monoclinic InGaZnO4 [P2/m], Sb_Ga, cation-ordered structure, lowest-energy configuration for each charge state by HSE06 (remark: not checked against measurements) -> relaxation volume (charge +2, Fermi level at the valence band top) 12.6 Å³, relaxation volume (charge +2, Fermi level at the conduction band bottom) 20.0 Å³, slope of the formation energy with tensile biaxial strain in the (001) plane (charge +2, Fermi level at the valence band top) 56 meV/%, slope of the formation energy with tensile strain under uniaxial stress along [100] (charge +2, Fermi level at the valence band top) -6 meV/%
Ga-P bond breaking by H2O, with assistance from NH3, in the water-solvated Ga(OH)2(H2O)-PH2 cluster model of GaP, 1 M etchant, +3 explicit H2O, hydrolytic cleavage by r2SCAN-D4/SMD//B3LYP-D4 (remark: this method missed its lab check; includes the metal's uptake of water; the metal may hold too few waters) -> Gibbs energy of the reactant complex relative to the separated reactants (25 °C) -35.9 kJ/mol, Gibbs energy of the first transition state relative to the separated reactants (H transfer, 25 °C) 35.5 kJ/mol, Gibbs energy of the intermediate relative to the separated reactants (with the bond whole and no new group other than water on the metal, 25 °C) -3.8 kJ/mol, Gibbs energy of the product complex relative to the separated reactants (25 °C) -32.9 kJ/mol
gas-phase dissociative electron attachment e⁻ + SnH3Ph → SnH2Ph + H⁻ by r2SCAN-D4//ωB97X-D3(BJ) (remark: not checked against measurements) -> thermochemical threshold energy at 0 K 2.37 eV
the gas-phase dissociative electron attachment e⁻ + Mo(O)HCl → MoHCl⁻ + O by CCSD(T)//ωB97X-D3(BJ) (remark: not checked against measurements; some of this molecule's thresholds have a large triples correction) -> thermochemical threshold energy at 0 K 4.95 eV
breaking of the Si-Ge bond in a cluster model of SiGe, Si(GeH3)2(OH)-GeH3, on reaction with HF2⁻ in the aqueous phase, plus 3 explicit H2O, etchant conc. 1 M, proceeding associatively by ωB97M-V/SMD//B3LYP-D4 (remark: this method missed its lab check) -> electronic energy of the reactant complex relative to the separated reactants -44.2 kJ/mol, electronic energy of the first transition state relative to the separated reactants (Si-F forms and 2 H transfers) -9.1 kJ/mol, electronic energy of the first intermediate relative to the separated reactants (adduct) -21.9 kJ/mol, electronic energy of the second transition state relative to the separated reactants (Si-Ge breaks) -10.4 kJ/mol, electronic energy of the third transition state relative to the separated reactants (H transfer) 11.4 kJ/mol, electronic energy of the third intermediate relative to the separated reactants (with the bond broken and a new group on the center) 11.9 kJ/mol
amorphous SiO2 with 4.1 OH per 100 Å² of surface, bis(ethylcyclopentadienyl)ruthenium adsorbed on a full inhibitor layer of butyl(dimethylamino)dimethylsilane (bound by SiMe2(nBu)(NMe2) + H* → SiC6H15* + C2H7N; 2.1 per nm²), in-plane cell area 1.45 nm² by transition-state theory on HSE06-D3(BJ)//r2SCAN+rVV10 (remark: not checked against measurements; one patch of a glass that a learned potential made; the slab has a lower form; with estimated vibrations) -> Arrhenius activation energy of molecular desorption (250 °C) 0.66 eV, log10 of the rate constant of molecular desorption in s⁻¹ (150 °C) 10.3, log10 of the rate constant of molecular desorption in s⁻¹ (250 °C) 11.8, log10 of the rate constant of molecular desorption in s⁻¹ (350 °C) 12.9
gaseous Mg(thd)⁻, singlet, anion of: (2,2,6,6-tetramethyl-3,5-heptanedionato)magnesium by ωB97M-V//ωB97X-D3(BJ) -> electronic energy of the triplet relative to the singlet 0.51 eV
Al_i in amorphous CaMgSi2O6, most stable site in each amorphous cell, cell-averaged by HSE06 on r2SCAN geometries (remark: not checked against measurements; a learned potential made the glass; charge or spin leaves the guest in some cells) -> transition level above valence band (+1/0) 5.01 eV
gaseous SrH, name: strontium monohydride by B2GP-PLYP-D3(BJ)//ωB97X-D3(BJ) (remark: not checked against measurements) -> vertical ionization energy 5.32 eV, adiabatic ionization energy 5.28 eV, vertical electron affinity 0.76 eV, adiabatic electron affinity 0.79 eV, anion vertical detachment energy 0.82 eV
breaking of the Si–N bond by an aqueous OH⁻ ion in a Si(NHSiH3)(OSiH3)(OH)-NHSiH3 cluster representing silicon oxynitride, plus 3 explicit H2O, etchant conc. 1 M, proceeding associatively by ωB97M-V/C-PCM//B3LYP-D4 (remark: this method missed its lab check; the change with temperature is unreliable; ωB97M-V's Si-N barriers are far below those from measured etch rates) -> log10 of the Eyring rate per bond in s⁻¹ (80 °C, 1 mol/L of etchant) 6.0
InN [P63mc], slip by 1/3[-12-10] on (10-10), between atomic planes 2.05 Å apart, with 10×10²⁰ free electrons per cm³ by HSE06 on r2SCAN geometries (remark: not checked against measurements; the cell has little or no gap) -> unstable stacking fault energy (relaxed only along the normal) 1601 mJ/m²
gaseous InH2(OEt), name: ethoxodihydridoindium by ωB97X-D3(BJ) -> zero-point energy 2.239 eV
borophosphosilicate glass with three B and two P to 14 Si (modelled as Si28B6P4O75), reaction P-O + HF → P-F + H-O of one molecule with one P-O bond, at one 1.57 Å bond picked for a low transition state and for a low product, with the attacked P bonded to 4 O, and the leaving O to 1 P and 1 Si at an angle of 151° to the bond by rev-vdW-DF2 on r2SCAN+rVV10 geometries (remark: not checked against measurements; the glass is a bond-switching model) -> energy of the molecule beside the bond before it reacts (relative to the free gas and the empty glass) -0.59 eV
the gas-phase dissociation MgCpH⁻ → MgH⁻ + Cp by ωB97M-V//ωB97X-D3(BJ) (remark: not checked against measurements; more diffuse functions might bind the anion more; the ion is at best metastable) -> dissociation energy at 0 K 2.58 eV
W (110), bare, AlCl3 adsorbed on a full inhibitor layer of butanethiol (bound by BuSH → C4H9* + S* + ½ H2; 2.7 per nm²), less one molecule per cell,, at a gas pressure of 10 Pa, in a 1.48 nm² simulation cell by transition-state theory on r2SCAN+rVV10 (remark: not checked against measurements; with estimated vibrations) -> log10 of the equilibrium fractional coverage by the intact molecule, ignoring reactions (250 °C) 0.0
zinc-blende BP, Ni_B by r2SCAN with HSE06 band edges (remark: a charge may not be stable; this method missed its lab check) -> lowest stable charge -2 e
o-HfO2 [Pca2_1], B_Hf by G₀W₀@r2SCAN + r2SCAN relaxation energies (remark: the carriers may be the host's own; a charge may not be stable; the host's gap may be too narrow; the carriers probably lie mostly on the host's atoms; a doubtful quasiparticle; not converged with the cell's size; not checked against measurements) -> transition level above valence band (+2/+1) 0.19 eV
the reaction Mo(CH3NCH2)* → Mo* + CH3NCH2* on Si-terminated hexagonal MoSi2(10-11) by optB88-vdW//rev-vdW-DF2 (remark: the same calculation in rev-vdW-DF2 missed its lab check; the surface itself rearranges) -> activation barrier from the adsorbed reactant 0.94 eV
AlN(0001), with NH2 on three in four of the top Al atoms and NH3 on the rest, reaction N-H* + MoOCl4 → N-MoOCl3* + HCl, 1.00 nm² cell, gas at 10 Pa by transition-state theory on r2SCAN+rVV10 (remark: this method missed its lab check on sticking probabilities; an electron probably moves on adsorption; other bonds change too; the adsorbed molecule is an ion; the polar slab has an unscreened field) -> Arrhenius activation energy of the reaction from the adsorbed state (250 °C) 0.66 eV, log10 of the prefactor of the reaction from the adsorbed state in s⁻¹ (250 °C) 11.6, log10 of the rate constant of the reaction from the adsorbed state in s⁻¹ (250 °C) 5.2
zinc-blende GaSb [F-43m], Si_Ga, 1×10²⁰ cm⁻³ of defects in the +1 charge state, neglecting phonon-carrier scattering by r2SCAN + T-matrix and Boltzmann transport (remark: this method missed its lab check on dopants that give free carriers; the defect's scattering is probably a little low) -> lattice thermal conductivity at 300 K (free paths limited by boundaries to 20 nm) 4.13 W/(m K), lattice thermal conductivity at 300 K (free paths limited by boundaries to 100 nm) 9.35 W/(m K), lattice thermal conductivity at 300 K (free paths limited by boundaries to 1000 nm) 19.7 W/(m K)
p(2×2) asymmetric-dimer reconstruction of clean Ge(100), O atom (in O2; bonded to O, and to Ge of the surface; one of 2 alike) of reacted O3 (split into O (on Ge) and O2 (on Ge)), coverage 0.78 × 10¹⁴ cm⁻² by r2SCAN ΔSCF on r2SCAN+rVV10 geometries (remark: not checked against measurements; other products may be lower; less sure, as electrons probably drifted into a level that the hole pulls down) -> core-level O 1s binding-energy shift (relative to O bonded to O in gaseous O3) -5.65 eV, final-state (screening) part of the O 1s shift (relative to O bonded to O in gaseous O3) -3.69 eV
amorphous In-Ga-Zn-O (In:Ga:Zn = 1:2:1), O atom (bonded to 3 Ga; 2.66 Å from the defect) at an O vacancy (charge 0; the missing O was bonded to 3 Ga; nearest metals Ga at 1.5 Å, Ga at 1.7 Å, Ga at 2.6 Å, Ga at 3.4 Å and Zn at 3.4 Å) by LAK on r2SCAN geometries (remark: such values missed their lab check; a learned potential made the glass) -> quadrupole coupling C_Q of ¹⁷O 5.93 MHz
gas-phase reaction BiMe2(SH) → BiMe2 + SH by CCSD(T)//PBE0-D3(BJ) (remark: not checked against measurements) -> bond dissociation enthalpy at 298 K 243.4 kJ/mol
1L-In2S3 (α-In2Se3 type), in a form with sixfold metals and the middle anion moved along a lattice vector, on its own relaxed lattice by PBEsol (remark: not checked against measurements) -> energy relative to the polar form -54.96 meV per 5-atom cell
near-interfacial H_i defect in the Al2O3-on-4H-SiC(0001) structure, 4.8 Å into the 4H-SiC from interface 2, the C face, (000-1), of 4H-SiC against Al2O3, bonded to 1 C + 1 Si at charge +1, bonded to 3 Si at charge -1 by TASK (remark: one site in one model; the same calculation in HSE06 missed its lab check) -> effective correlation energy U (charge 0) -1.46 eV
the gas-phase reaction GaMe2(NMe2) → GaMe(NMe2) + Me by r2SCAN-D4//PBE0-D3(BJ) (remark: not checked against measurements) -> bond dissociation enthalpy at 298 K 296.4 kJ/mol
loss of one Cl atom from adsorbed Ta(CH3)3Cl2 to the surface, forming Ta(CH3)3Cl* and Cl*, on Al-terminated Al3Ta(110) by optB88-vdW//rev-vdW-DF2 (remark: the same calculation in rev-vdW-DF2 missed its lab check; an adsorbed state has a lower form, perhaps behind a barrier) -> activation barrier from the adsorbed reactant 0.23 eV
cubic NiAl [Pm-3m], unsupported (111) film with a thickness of 0.41 nm, made, 5-atomic-layer slab with two Al-terminated surfaces by PBEsol on rescaled r2SCAN geometries (remark: not checked against measurements) -> excess energy over the bulk crystal (0 K, surplus atoms referred to Al metal) 0.561 eV/atom, excess energy per nominal surface area (0 K, surplus atoms referred to Al metal) 1.58 J/m²
one Sb atom on a free-standing 1H-MoSe2 sheet missing one complete MoSe_6 trigonal prism by rev-vdW-DF2 on r2SCAN+rVV10 geometries (remark: the same calculation in r2SCAN+rVV10 missed its lab check; the empty opening is metastable) -> binding energy (at its deepest site, against the free atom, positive if bound) 6.48 eV, energy relative to an adatom on the pristine sheet (at its deepest site) -6.13 eV
the first intermediate in the aqueous cleavage of the Ti-N bond of Ti(OH)3-NHTi(OH)3 (a cluster model of the oxidised surface of a nitride of Ti) by HO2⁻ (keeping its O-O bond), 3 further explicit waters, etchant at 1 mol/L, a path on which the metal first binds the new group; at this point: with the bond whole and a new group other than water on the metal by B3LYP-D4/C-PCM -> Ti-N distance (bond to the leaving group) 2.140 Å
reaction HCl* → Cl* + H* on Al-terminated θ-CuAl2(001) precovered with 5.5 Cl per nm², slab cell with a surface area of 1.46 nm² by r2SCAN+rVV10//rev-vdW-DF2 (remark: the same calculation in rev-vdW-DF2 missed its lab check on clean surfaces' barriers; the clean surface's value is doubtful) -> energy of the transition state less that on the clean surface, both relative to the gas 0.37 eV
amorphous In-Ga-Zn oxide (In:Ga:Zn = 4:2:3), O atom (bonded to 2 In and 1 Ga; 2.89 Å from the defect) at interstitial H (charge +1; as a hydroxyl; nearest metals Zn at 2.4 Å, In at 2.5 Å, Zn at 2.5 Å, In at 2.6 Å and In at 2.6 Å) by LAK on r2SCAN geometries (remark: such values missed their lab check; a learned potential made the glass) -> quadrupole coupling C_Q of ¹⁷O 4.68 MHz